1. Ga2Al4AsPSb4 [P3m1], -2.4% biaxial strain in the (0001) plane: PBEsol+D3(BJ) (remark: doubtful: it includes the strain energy of another functional's geometry) energy relative to the unstrained cell 3.638 meV/atom
2. tetragonal Hf4Sr2PbBaO12 [I4/mmm, No. 139], +1% (001) biaxial strain: PBE energy relative to the unstrained cell 2.928 meV/atom, mean in-plane stress, positive in tension 3.471 GPa
3. wurtzite CdSe [P63mc, No. 186], ε_[0001] = +3%, uniaxial: Stillinger-Weber (force field) energy relative to the unstrained cell 6.712 meV/atom, uniaxial stress, positive in tension 2.595 GPa
4. tetragonal Fe2CuSr3O6 [P4/mmm, No. 123], +1.6% (001) biaxial strain: PET-OMat-S (machine-learned potential) energy relative to the unstrained cell 6.095 meV/atom, mean in-plane stress, positive in tension 4.311 GPa
5. cubic RbF [Fm-3m, No. 225], ε_[110] = -1%, uniaxial: LDA energy relative to the unstrained cell 0.267 meV/atom, uniaxial stress, positive in tension -0.335 GPa
6. orthorhombic Sb2Se3 [Pnma, No. 62], -1.5% (100) biaxial strain: PBE+D3(BJ) energy relative to the unstrained cell 3.235 meV/atom, mean in-plane stress, positive in tension -1.299 GPa
7. tetragonal Ni6FeMn [P4/mmm, No. 123], +2.4% (110) biaxial strain: MEAM (force field) energy relative to the unstrained cell 12.98 meV/atom, mean in-plane stress, positive in tension 7.465 GPa
8. hexagonal La2O3 [P-3m1], +1.5% uniaxial strain along [1-100], other dimensions held: PBEsol energy relative to the unstrained cell 2.131 meV/atom, uniaxial stress, positive in tension 3.122 GPa
9. wurtzite GaP, ε_[1-100] = +1.5%, uniaxial: PET-OMAD-S (machine-learned potential) energy relative to the unstrained cell 1.669 meV/atom, uniaxial stress, positive in tension 1.756 GPa
10. Mg3ZnO4 [C2/m], +1.5% biaxial strain in the (001) plane: optB88-vdW energy relative to the unstrained cell 4.436 meV/atom, mean in-plane stress, positive in tension 4.652 GPa
11. pyrite-type MgTe2 [Pa-3], -1.5% biaxial strain in the (111) plane: MACE-MPA-0 (machine-learned potential) energy relative to the unstrained cell 3.309 meV/atom, mean in-plane stress, positive in tension -1.218 GPa
12. cubic Al4ZnMgO8 [F-43m, No. 216], +2.25% (001) biaxial strain, out-of-plane dimension fixed: PBE energy relative to the unstrained cell 11.57 meV/atom, mean in-plane stress, positive in tension 8.375 GPa
13. Cs4ClBr3 [Cmmm], -1% biaxial strain in the (001) plane: PBE energy relative to the unstrained cell 0.860 meV/atom, mean in-plane stress, positive in tension -0.324 GPa
14. tetragonal Cu2YBaO5 [P4/mmm, No. 123], -2.25% (001) biaxial strain: PET-OMAD-S (machine-learned potential) energy relative to the unstrained cell 13.41 meV/atom, mean in-plane stress, positive in tension -7.922 GPa
15. tetragonal Bi2YO4Cl [P4/mmm, No. 123], +2.25% (110) biaxial strain, out-of-plane dimension fixed: LDA energy relative to the unstrained cell 9.999 meV/atom, mean in-plane stress, positive in tension 4.197 GPa
16. tetragonal Ni3Pd [P4/mmm, No. 123], ε_[110] = -2.4%, uniaxial: CHGNet 0.3.0 (machine-learned potential) energy relative to the unstrained cell 2.321 meV/atom, uniaxial stress, positive in tension -2.421 GPa
17. orthorhombic TiSrO3 [Amm2, No. 38], ε_[100] = +0.8%, uniaxial: r²SCAN energy relative to the unstrained cell 0.661 meV/atom, uniaxial stress, positive in tension 2.203 GPa
18. příbramite (CuSbSe2) [Pnma, No. 62], -1.2% (010) biaxial strain: PET-MAD-S 1.6 (machine-learned potential) energy relative to the unstrained cell 1.449 meV/atom, mean in-plane stress, positive in tension -0.805 GPa
19. rhombohedral Na2HCl [R-3m, No. 166], -1.6% (0001) biaxial strain: MACE-MPA-0 (machine-learned potential) energy relative to the unstrained cell 1.780 meV/atom, mean in-plane stress, positive in tension -1.004 GPa
20. Ge5Si3 [P3m1], +1% uniaxial strain along [11-20], other dimensions held: PBE energy relative to the unstrained cell 1.013 meV/atom, uniaxial stress, positive in tension 1.445 GPa
21. zinc blende ZnS [F-43m, No. 216], +1.6% (001) biaxial strain: PET-OMAD-S (machine-learned potential) energy relative to the unstrained cell 2.671 meV/atom, mean in-plane stress, positive in tension 1.388 GPa
22. trigonal Ga2MgLiGe2 [P3m1, No. 156], +6.75% shear, axes [0001] and [1-100]: MACE-MPA-0 (machine-learned potential) energy relative to the unstrained cell 4.376 meV/atom, shear stress 1.097 GPa
23. trigonal PbSiC2 [P3m1, No. 156], -1.5% (10-10) biaxial strain: LDA energy relative to the unstrained cell 7.374 meV/atom, mean in-plane stress, positive in tension -5.775 GPa
24. tetragonal NbTaK2O6 [P4/mmm, No. 123], ε_[001] = -2.4%, uniaxial: PET-OMat-S (machine-learned potential) energy relative to the unstrained cell 9.350 meV/atom, uniaxial stress, positive in tension -9.790 GPa
25. hexagonal MoWS4 [P-6m2, No. 187], +2.4% strain along [11-20], no Poisson relaxation: GFN1-xTB (tight binding) energy relative to the unstrained cell 5.174 meV/atom, uniaxial stress, positive in tension 3.890 GPa
26. orthorhombic ZnMgO2 [Pmn21, No. 31], +1.6% (001) biaxial strain: PET-MAD-S 1.6 (machine-learned potential) energy relative to the unstrained cell 3.628 meV/atom, mean in-plane stress, positive in tension 2.972 GPa
27. Ni2AuAg [Pmm2], -1% uniaxial strain along [100]: MACE-MPA-0 (machine-learned potential) energy relative to the unstrained cell 0.624 meV/atom, uniaxial stress, positive in tension -1.410 GPa
28. monoclinic HfO2, ε_[010] = +1%, uniaxial: PET-OMAD-S (machine-learned potential) energy relative to the unstrained cell 0.858 meV/atom, uniaxial stress, positive in tension 2.336 GPa
29. trigonal Ga2PAs [P3m1, No. 156], +1.5% shear, axes [11-20] and [1-100]: PET-OMat-S+D3(BJ) (machine-learned potential) energy relative to the unstrained cell 0.604 meV/atom, shear stress 0.621 GPa
30. monoclinic Ni2Co2GeSi3 [Pm, No. 6], -1.5% (001) biaxial strain: GFN1-xTB (tight binding) energy relative to the unstrained cell 3.171 meV/atom, mean in-plane stress, positive in tension -2.779 GPa
31. rhombohedral Nb2LiNaO6 [R3, No. 146], +0.5% (10-10) biaxial strain: PBE energy relative to the unstrained cell 0.216 meV/atom, mean in-plane stress, positive in tension 0.879 GPa
32. columbite TiO2, ε_[001] = +0.8%, uniaxial: PBE energy relative to the unstrained cell 0.486 meV/atom, uniaxial stress, positive in tension 2.030 GPa